DFT results

When bond scission in a free C$_2$H$_5$Br molecule to form CH$_2$Br and CH$_3$ (parent molecule: bromoethane) is calculated with PBE0-D3(BJ)//ωB97X-D3(BJ) (remark: not checked against measurements), the bond dissociation energy (BDE) at 0 K is 3.73 eV.
We ran BEEF-vdW on rev-vdW-DF2 geometries on an ordered monolayer of the thiol C11H24OS (R-SH → RS* + H*, R = 11-hydroxyundecyl, H* on a surface anion) on pristine Cu$_2$O(111) (molecules packed at 4.84 per nm², 3 to a cell) (remark: not checked against measurements; a non-stoichiometric surface may be more stable; the molecules pull a cation off the surface, and may etch it) and found that its SAM formation energy per molecule vs the unfunctionalized surface and gas-phase precursor (negative if exothermic) is -2.21 eV.
We ran DFT (r2SCAN) on the Σ7 (321)[-111] symmetric tilt grain boundary in fcc Al and found that its minimum Al-Al distance is 2.61 angstrom.
We ran HSE06-D3(BJ)//r2SCAN+rVV10 on the etch step (*O)SiF3 + HF(g) → *OH + SiF4(g) (HF breaking the last Si-O back bond; once the site has reacted with 1 HF) on F-terminated α-quartz SiO$_2$(0001) (9.7 F/nm²) (A$_{cell}$ = 1.44 nm²) (remark: r2SCAN+rVV10 missed its lab check on barriers) and found that its forward barrier from the adsorbed state is 1.21 eV, its E(TS) − E(separated reactants) is 0.97 eV and its E$_a$,rev (from adsorbed products) is 1.46 eV.
When breakdown of Mo(PF$_2$)$_2$(PF$_3$)$_3$ already adsorbed on molybdenum (110) into Mo(PF$_2$)(PF$_3$)$_3$* and PF$_2$* is calculated with harmonic transition-state theory on r2SCAN+rVV10//rev-vdW-DF2 (remark: the same calculation in rev-vdW-DF2 missed its lab check on barriers; the path may not begin at the reactant's pose), the log10 of the reverse rate coefficient in s⁻¹ per surface site at 300 °C, for unit coverages of the reacting species is 8.0.
When the gas-phase dissociative electron attachment e⁻ + CFClBrI → CClBrI⁻ + F is calculated with r2SCAN-D4//ωB97X-D3(BJ) (remark: not checked against measurements), the thermodynamic threshold (T = 0 K) is 2.04 eV.
We ran DFT (r2SCAN) on an O atom (bonded to 2 In and 1 Ga; 2.91 Å from the defect) at an O vacancy holding two H (charge 0; as two H on metals; the missing O was bonded to 1 In and 2 Ga; nearest metals Ga at 1.9 Å, Ga at 2.0 Å, In at 2.2 Å, In at 3.5 Å and Ga at 3.7 Å) in amorphous In-Ga oxide (In:Ga = 1:1) (remark: such values missed their lab check; a learned potential made the glass) and found that its ¹⁷O QCC (C_Q) is 3.76 MHz and its η$_Q$ is 0.07.
When Ga-site Cu in wurtzite GaN (ground-state configuration in each charge state) is calculated with hybrid DFT (HSE06) (remark: a doubtful electronic state; it may have changed its form; not checked against measurements), the (0/-1) charge transition level above the VBM at -2% biaxial strain in the (001) plane is 1.130 eV.
When a Ga atom (bonded to 5 O at 1.91 to 1.98 Å) in amorphous In-Ga oxide (In:Ga = 1:5) (defect-free, quenched sample 2) is calculated with r2SCAN with semicore states (remark: such values missed their lab check; a learned potential made the glass), the ⁷¹Ga quadrupolar coupling constant C_Q is 27.1 MHz.
When an N atom (bonded to 2 C and Hf, and to Mg of the surface; N-C 1.46 Å, N-Hf 2.07 Å, N-surface Mg 2.42 Å) of intact adsorbed Hf(NMe2)4 on clean MgO(100) surface (areal coverage of 0.71 per square nanometer) is calculated with r2SCAN+rVV10, the vertical distance above the highest heavy atom of the adsorbate-free surface is 2.4 angstrom.
We ran r2SCAN-D4//ωB97X-D3(BJ) on the gas-phase dissociative ionization e⁻ + NbF4Cl → NbF4⁺ + Cl + 2 e⁻ (remark: not checked against measurements) and found that its thermodynamic threshold (T = 0 K) is 11.86 eV.
When F occupying the oxygen site in amorphous 5:1:3 In-Ga-Zn oxide (O site, original bond lengths 1.88 Å (Ga) and 2.16, 2.18, 2.23 Å (In)) is calculated with HISS (remark: a learned potential made the glass; not checked against measurements; one site in one model; includes a lasting rearrangement of the glass), the (+/-) defect level below the bottom of the conduction band is -0.72 eV.